Simulation summary

crystal  space group  case  theory  hole effective mass (harmonic mean over directions) [mₑ]
C8H12O4  P-1  under 6 GPa  optB88-vdW  2.086